- ordered Hf0.25Zr0.75Se2 in Pmmm: MACE-MPA-0 (machine-learned potential) (remark: doubtful: it relaxed to a cell whose proportions differ from the given one's by over 8%) formation energy per atom -1.05 eV per atom
- VReS2Te2 in P-6m2: DFT-LDA (remark: doubtful: it includes the strain energy of another functional's geometry) formation energy per atom -0.47 eV per atom
- Li2NiAs2 in Cmcm: GGA-PBE formation energy per atom -0.47 eV per atom
- CdMgTe2 in P3m1: GGA-PBEsol formation energy per atom -0.60 eV per atom